First-principles data

Crystal, Symmetry, System, Method, Remark, Result
monoclinic MgCdSSe, "Cm, monoclinic", "neutral Mg vacancy (next to 3 S and 1 Se), 36-atom simulation cell, with respect to the elemental phases", HSE, doubtful: it includes the strain energy of another functional's geometry, formation energy E_f 6.44 eV
Ca2AgAl7, P4mm, "neutral Ca-on-Al antisite (site 1 of 5), 40-atom cell", r²SCAN, -, D(E) averaged from about 0.4 eV below to about 0.4 eV above EF 0.279 states/eV per atom
rhombohedral Y₈GeAs₃Te₄, "R3̄m, rhombohedral", "Se replacing Te (site 1 of 2), 1 out of 8", LDA, doubtful: it includes the strain energy of another functional's geometry, energy of substitution -0.67 eV
rhombohedral PbAt₂, "R3̄m, rhombohedral", -, HSE, -, effective mass of electrons 0.22 m₀
hexagonal Ru-Ni compound Ru₃Ni, "P6̄m2, hexagonal", -, r²SCAN, -, formation energy from the elements 0.09 eV atom⁻¹
monoclinic lithium strontium ruthenium oxide (LiSr₂RuO₆), "P2₁/c, monoclinic", "K replacing Sr, 1 out of 8", r²SCAN, -, unit-cell edge length a 5.547 angstrom; unit cell dimension b 5.546 angstrom; c-axis length 9.543 angstrom; average distance from the dopant site to its 12 nearest neighbors 2.821 angstrom; change in average atomic volume 0.257 %
rhombohedral calcium molybdenum oxide (Ca₃MoO₆), "R3̄, rhombohedral", "vanadium replacing Mo (site 2 of 2), 1 out of 4", GGA-PBEsol, -, energy of substitution 1.63 eV
monoclinic Co-Pt-Ni compound Co₂Pt₅Ni₅, "C2/m, monoclinic", "Ag replacing Pt (next to 8 Ni and 4 Pt), 1 out of 15", GGA-PBEsol, -, energy of substitution 0.74 eV
monoclinic Fe₂P₂O₇ (iron(II) pyrophosphate), "C2/m, monoclinic", "(0 1 0) surface, 4.0 Å slab", r²SCAN, -, calculated bandgap 0.89 eV
BaAgTeF, P4/nmm, "Zn substituting for Ag, 1 in 8", r2SCAN+rVV10, -, energy of substitution 1.27 eV
rhombohedral Ca-Rh-Au compound Ca₄RhAu₃, "R3̄m, rhombohedral", "neutral Rh-on-Au antisite (14-fold site), 32-atom simulation cell, with respect to the elemental phases", PET-MAD-S 1.6 (machine-learned potential), -, formation energy E_f 1.04 eV
LaPtSi2, Cmcm, "neutral La vacancy, 32-atom cell", AM05, -, D(E) averaged from about 0.4 eV below to about 0.4 eV above EF 0.414 states/eV per atom
BaS, F-43m, -, MACE-MPA-0 (machine-learned potential), -, elastic tensor component C11 26.60 GPa; elastic tensor component C12 32.57 GPa; elastic tensor component C44 -0.37 GPa
tetragonal Ba-Zn-Al-Sn compound BaZn₂AlSn (1 0 0), "I4mm, tetragonal", 4.6 Å slab, HSE12+SOC, -, calculated bandgap 0.00 eV
cubic Hg₂Zn₂OF₆, "Fd3̄m, cubic", "neutral Hg-on-Zn antisite, 44-atom simulation cell, with respect to the elemental phases", r2SCAN+rVV10, -, formation energy E_f 3.90 eV
rhombohedral hafnium niobium molybdenum nitride (Hf₃NbMo₂N₆), "R3, rhombohedral", "Zr replacing Hf (site 3 of 3), 1 out of 12", r²SCAN, doubtful, energy of substitution 0.01 eV
CoAgCu4, P4mm, "(110) surface, 3.7 Å film", GGA-PBEsol, -, work function 4.76 eV
monoclinic SnSi₃C₂Ge₂, "Pm, monoclinic", "In replacing Sn (site 1 of 2), 1 out of 4", r²SCAN, -, energy of substitution -0.25 eV
CrVO4-type aluminum orthophosphate, -, "Ge replacing P, 1 out of 8", optB88-vdW, doubtful: it includes the strain energy of another functional's geometry, energy of substitution 4.43 eV
Au5Ag, Amm2, "neutral B interstitial, 36-atom cell", HSE, -, D(E) averaged from about 0.4 eV below to about 0.4 eV above EF 0.233 states/eV per atom
HfGe₂ (hafnium digermanide), -, "(100) film, approximately 8 Å thick", r²SCAN, -, D(E) averaged from about 0.2 eV below to about 0.2 eV above EF 0.607 states/eV per atom
VMnAl2, -, "(110) film, about 12 Å thick, with In for the outermost Al", GGA-PBEsol, doubtful, net magnetization 0.15 Bohr magnetons per atom
orthorhombic W-Ag compound W₅Ag₃ (1 0 0), "Immm, orthorhombic", 5.0 Å slab, GGA-PBEsol, doubtful: the cell's symmetry or starting geometry may have kept it from a lower structure, surface energy 2.54 J/m^2
Ta-W-Mo compound TaWMo, -, "(100) film, ≈13 Å thick, Mo → Ti substitution at the outermost Mo sites", r²SCAN, -, work function 3.90 eV
cubic Zr-Ru-Co-Ga compound ZrRuCoGa (1 1 0), "F4̄3m, cubic", 4.3 Å slab, GGA-PBEsol, -, work function 4.13 eV
hexagonal iron cobalt silicide (FeCoSi), "P6̄2m, hexagonal", -, HISS, -, D(E) averaged from about 0.2 eV below to about 0.2 eV above EF 0.243 states/eV per atom; spin polarisation near the Fermi level -5.24 %; largest local magnetic moment (spin contribution) 2.760 μ_B
cubic magnesium rhodium carbide (Mg₂Rh₆C), "Fm3̄m, cubic", -, GGA-PBEsol, -, formation energy from the elements -0.27 eV atom⁻¹
tetragonal La-In-Al compound La₅InAl₄, "P4/mmm, tetragonal", "Zn replacing Al (site 2 of 2), 1 out of 16", HSE, -, D(E) averaged from about 0.4 eV below to about 0.4 eV above EF 0.358 states/eV per atom
TiNiAl5, P4/mmm, -, HSE, -, D(E) averaged from about 0.4 eV below to about 0.4 eV above EF 0.365 states/eV per atom
orthorhombic scandium silicide (Sc₃Si), "Pnma, orthorhombic", -, MGGAC, -, D(E) averaged from about 0.4 eV below to about 0.4 eV above EF 0.967 states/eV per atom
zirconium tantalum tin selenide (Zr₂TaSnSe₈), -, "neutral Ta-on-Zr antisite (site 1 of 2) in a sheet, supercell of 36 atoms", r²SCAN, -, distance between the outermost atomic planes 3.277 angstrom; average outward displacement of the defect's nearest neighbors -0.098 angstrom; displacement d_max of the most displaced host atom 0.144 angstrom
orthorhombic Fe-Co-Pt compound Fe₅CoPt₄ (1 1 0), "Pmmm, orthorhombic", 6.5 Å slab, GGA-PBEsol, -, D(E) averaged from about 0.2 eV below to about 0.2 eV above EF 1.004 states/eV per atom; spin polarisation near the Fermi level -56.29 %; largest local magnetic moment (spin contribution) 3.048 μ_B